First-principles data

With the study of a defect (r2SCAN, against HSE06's band edges), we obtain for a Rh_{Ti} center in geikielite (MgTiO3) a ΔEf of the defect at midgap under optimal growth conditions for its formation of 0.60 eV.
Calculations on Y2Pt4AlSi3 [P-4m2] with DFT (r2SCAN) yield a shear modulus of elasticity of 38 GPa and a Young's modulus of 107 GPa.
Calculations on Ni7PdS16 [R-3] with DFT (r2SCAN) yield a mass per unit volume of 4.57 g/cm3, an energy relative to the most stable decomposition products of 24 meV/atom and an energy of cohesion of 3.89 eV per atom.
With DFT (r2SCAN), we obtain for interstitial O in VMoC [P3m1] a binding energy Eb of one inserted O atom of 1.60 eV, a change in cell volume induced by one extra oxygen atom of 9.4 Å^3 and a ΔM_tot of the cell on adding one O atom of 0.00 Bohr magnetons.
With DFT (r2SCAN), we obtain for the (01-17) facet of Hf5Sn2 [P-3m1] a work function φ of 3.94 eV.
Calculations on the (201) surface of B20 CoSi [P213] (no spin) with DFT-LDA yield a work function φ of 5.11 eV. In experiments on CoSi (P213), the work function is 4.87 eV (polycrystal).
Calculations on Mg2RhIn5 [Cmcm] with DFT (r2SCAN) yield a ΔHf of -0.22 eV per atom.
Calculations on the (110) facet of K3SbS4 [I-43m] with DFT (r2SCAN) yield an ionization potential of 4.24 eV.
With DFT (r2SCAN), we obtain for CsBaFe4As4 [P4/mmm] a volume of 22.9 Å³/atom.
Calculations on In2SeS2 [I41/amd] with hybrid DFT (HSE06) yield a computed energy band gap of 1.29 eV.
Calculations on the (210) facet of schafarzikite-type ZnSb2O4 with DFT (r2SCAN) yield a surface formation energy of 0.39 J/m^2.
With DFT (r2SCAN), we obtain for SmScSi [I4/mmm] a Wulff shape elongation of 1, an equilibrium crystal shape (ECS) flatness of 1.34, a dominant facet family's share of the equilibrium crystal shape (ECS) area of 45 %, a weighted surface energy γ̄ (Wulff shape) of 1.13 J/m^2, a formation energy of a 5-nanometer particle of -0.504 eV per atom and a sphericity of the Wulff shape of 0.91.
Calculations on Sr3Zr2O7 [I4/mmm] with r2SCAN+rVV10 yield a ΔHf of -3.51 eV per atom.
Calculations on the (0001) facet of Y2Co3Si [R-3m] (NM calculation) with DFT (r2SCAN) yield a work function φ of 2.55 eV.
Calculations on LiBa4CaSi8B4O28 [Cm] with PBE0 yield a volume of 13.4 Å³/atom.
Calculations on the (100) surface of Dy3InN [Pm-3m] with DFT (r2SCAN) yield a surface formation energy of 1.22 J/m^2.
With DFT (r2SCAN), we obtain for RuTeSe [P213] a magnetic moment per atom of 0.00 Bohr magnetons per atom.
Calculations on CuCrTeO6 [P42nm] with r2SCAN+U yield a largest site-resolved magnetic moment of 2.25 Bohr magnetons, a μ0M of 0.13 T, a Fermi-level spin polarization magnitude of 100 % and an E(lowest non-FM order) − E(FM) of -72 meV per magnetic atom.
With G0W0 from r2SCAN, we obtain for Bi3AsTe6 [R3m] a computed G0W0 band gap of 0.51 eV.
Calculations on NiAs-type ScTe with DFT (r2SCAN) yield a surface energy γ of the lowest-energy face in its most stable termination of 0.44 J/m^2 and a Φ (lowest-energy face, lowest-energy termination) of 3.81 eV.
With DFT (PBEsol), we obtain for the (10-13) facet of Zr9O2N4 [P-3c1] a surface formation energy of 2.20 J/m^2.
Calculations on BaCu4P2 [R-3m] with DFT (r2SCAN) yield a magnetic moment per atom of 0.00 Bohr magnetons per atom.
With PET-MAD, by classical dynamics at 300 K, we obtain for ZrNb5C4 [C2/m] (temperature: 1600) a linear thermal expansion coefficient at 300 K from molecular dynamics with a universal interatomic potential of 6.3 10⁻⁶/K.
With DFT (r2SCAN), we obtain for the (111) facet of double perovskite Ba2NiWO6 (remark: on (111), with the saddle 0.55 eV below the gas) a r2SCAN activation energy for H2O dissociation from the gas phase of 0.00 eV.